A (10-11) thin film of YSi2 (thickness: approx. 8 Å) was studied in DFT-PBEsol, where its lattice parameter a equals 4.071 Å, its length of lattice vector b equals 10.50 Å, its mean distance to the closest neighbouring atom equals 2.550 Å and its thickness d from the bottommost to the topmost atom equals 6.268 Å.
Within hybrid DFT (HSE06), Mg3Ti5BiO15 (space group P1, No. 1) (middle pair) is found to have a lattice parameter a of 7.100 Å, a length of lattice vector b of 9.267 Å, a lattice constant c of 9.377 Å and a minimum Bi–Bi separation of 3.499 Å.
A substitutional Bi impurity at the Ti site in Ca4TiN4 (space group P-1, No. 2) (1 out of 4) was studied in DFT (r2SCAN), where its lattice parameter a equals 6.053 Å, its length of lattice vector b equals 6.031 Å, its lattice constant c equals 9.051 Å, its ⟨d⟩ from the doped site to its 4 NNs equals 2.230 Å and its lattice volume change on a per-atom basis equals 2.364 %.
Mo substituting for Ge in stannite Cu2HgGeS4 (space group I-42m) (1 in 5) was studied in DFT (r2SCAN), where its lattice parameter a equals 5.541 Å, its lattice constant c equals 10.41 Å, its ⟨d⟩ from the doped site to its 4 NNs equals 2.265 Å and its lattice volume change on a per-atom basis equals 0.398 %.
A substitutional Zn impurity at the Cu site (4-fold site) in Sr3Cu9Al2 (space group C2/m, No. 12) (1 out of 18) was studied in DFT (r2SCAN), where its lattice parameter a equals 10.90 Å, its length of lattice vector b equals 12.47 Å, its lattice constant c equals 4.191 Å, its ⟨d⟩ from the doped site to its 4 NNs equals 2.537 Å and its lattice volume change on a per-atom basis equals 0.649 %.
Within hybrid DFT (HSE06), a substitutional Sn impurity at the Si site (site 2 of 2) in SiO2 (space group Ibam, No. 72) (1 out of 12) is found to have a lattice parameter a of 5.111 Å, a length of lattice vector b of 10.99 Å, a lattice constant c of 9.065 Å, a ⟨d⟩ from the doped site to its 4 NNs of 1.907 Å and a lattice volume change on a per-atom basis of 3.932 %.
A substitutional Sc impurity at the Ag site in AgInSe2 (space group R-3m, No. 166) (1 out of 7) was studied in DFT-PBEsol, where its lattice parameter a equals 3.951 Å, its lattice constant c equals 19.44 Å, its ⟨d⟩ from the doped site to its 6 NNs equals 2.732 Å and its lattice volume change on a per-atom basis equals 1.109 %.
Within hybrid DFT (HSE06), CsHSe (space group P21/m, No. 11) is found to have a lattice parameter a of 5.024 Å, a length of lattice vector b of 5.657 Å, a lattice constant c of 7.572 Å, a crystallographic density D_x of 3.349 g/cm³, a mean distance to the closest neighbouring atom of 2.093 Å and a lattice parameter β (conventional cell) of 101.2 deg.
Within DFT (r2SCAN), Ti3Si5C8 (space group P3m1, No. 156) is found to have a lattice parameter a of 3.169 Å and a lattice constant c of 20.90 Å.
Within DFT (r2SCAN), Pd2AuSi4 (space group R-3m, No. 166) is found to have a lattice parameter a of 3.881 Å, a lattice constant c of 26.33 Å, a crystallographic density D_x of 7.574 g/cm³, a mean distance to the closest neighbouring atom of 2.500 Å and a shortest nearest-neighbor distance of 2.423 Å.
Within DFT (r2SCAN), a substitutional Hf impurity at the La site (14-fold site) in La2Pd3NiGa2 (space group P3m1, No. 156) (1 out of 8) is found to have a lattice parameter a of 4.362 Å, a lattice constant c of 9.424 Å, a ⟨d⟩ from the doped site to its 14 NNs of 3.080 Å and a lattice volume change on a per-atom basis of -3.395 %.
A substitutional As impurity at the S site (site 3 of 4) in Cd6ZnS4Se3 (space group R3m, No. 160) (1 out of 12) was studied in DFT (r2SCAN), where its lattice parameter a equals 4.174 Å, its lattice constant c equals 72.65 Å, its ⟨d⟩ from the doped site to its 4 NNs equals 2.587 Å and its lattice volume change on a per-atom basis equals 0.542 %.